First-principles data

compound & space group & case & experiment & functional & remark & enthalpy of formation [eV per atom] \\
\hline
cubic Lu6AuIn & Pm-3 & - & - & revPBE & doubtful: it includes the strain energy of another functional's geometry & -0.2 \\
rhombohedral ZnSiN2 (zinc silicon nitride) & R3m & - & - & PET-OMAD-S (machine-learned potential) & - & -0.6 \\
Cs2KCoO3 & P21/c & - & - & PBE+U & - & -1.5 \\
TiPt2Se4Te2 & C2/m & - & - & PBE & doubtful: it includes the strain energy of another functional's geometry & -0.5 \\
Al3AsSb2 & Cm & - & - & SCAN & doubtful: it includes the strain energy of another functional's geometry & -0.3 \\
rhombohedral ordered Na0.5Li0.5BiO3 & R3 & - & - & vdW-DF & doubtful: it includes the strain energy of another functional's geometry & -1.1 \\
monoclinic W12Pt2AgAl & P2/m & - & - & PBE & - & 0.1 \\
rhombohedral LaScB6C6 & R3m & - & - & MACE-MPA-0 (machine-learned potential) & - & -0.1 \\
cubic ordered AlAs0.25P0.75 & P-43m & - & - & PBE & - & -0.6 \\
orthorhombic BaYO3 & Imma & - & - & SevenNet-l3i5 (machine-learned potential) & - & -2.7 \\
Pt3Zn3Sn2 & R3m & - & - & PBEsol & - & -0.2 \\
cubic Sr3Cd & Fm-3m & - & - & PW91 & - & -0.1 \\
GeSb2Te4 & I-4m2 & - & GeSb2Te4 (layered tetradymite-like, R-3m): formation enthalpy -79.14 kJ/mol (298 K, silver-saturated, extrapolated from 455-505 K, EMF of galvanic cells) & LAK & - & 0.1 \\
tetragonal CsKAgSbCl6 & P4/nmm & - & - & PET-MAD-S 1.6 (machine-learned potential) & - & -1.5 \\
trigonal ordered ZrS1.5Se0.5 & P3m1 & - & - & PBE+D3(BJ) & - & -1.6 \\
trigonal Nb2Si3C5 & P3m1 & - & - & PBE & - & 0.0 \\
tetragonal ScLuAl2O6 & I-42m & - & - & PBEsol & - & -3.3 \\
hexagonal NbMoN2 & P63/mmc & - & - & PET-OMAD-S (machine-learned potential) & - & -0.9 \\
tetragonal Sr6CN2S & P4/mmm & - & - & r²SCAN & - & -0.5 \\
orthorhombic In2TeO & Ama2 & - & - & LDA & - & -0.6 \\
SrCr2Ga3 & Cmcm & - & - & PBE & - & 0.0 \\
CrZnTe2 & R-3m & - & - & PBE & not the ground state & -0.1 \\
Mn2Co4GeSb & R-3m & - & - & PBE & doubtful: it includes the strain energy of another functional's geometry & -0.1 \\
tetragonal NiCu8Al3 & I-4m2 & - & - & r²SCAN & doubtful: it includes the strain energy of another functional's geometry & -0.2 \\
hexagonal ordered W0.5Mo0.5Sb & P-6m2 & - & - & PBEsol & doubtful: it includes the strain energy of another functional's geometry & 0.4 \\
trigonal MgZn5S6 & P3m1 & - & - & MACE-MPA-0+D3(BJ) (machine-learned potential) & - & -1.0 \\
orthorhombic CsAlH4 (cesium tetrahydroaluminate) & Cmc21 & - & CsAlH4 (phase not stated): formation enthalpy -165 kJ/mol (298 K) & PET-MAD-S 1.6 (machine-learned potential) & - & -0.2 \\
hexagonal AlBNP & P-6m2 & - & - & LDA & doubtful: it includes the strain energy of another functional's geometry & 1.5 \\
monoclinic ordered Mg0.5Zn0.5O & Cm & 50% unlike-species pairs, Cm ordering & - & MACE-MPA-0 (machine-learned potential) & - & -2.2 \\
rhombohedral ZrNbSiN & R3m & - & - & LDA & - & -1.1 \\
Ag3Cu3In2 & Pm & - & - & r²SCAN & doubtful: it includes the strain energy of another functional's geometry & 0.1 \\
orthorhombic InBAsSb & Pmm2 & - & - & r²SCAN & - & 0.2 \\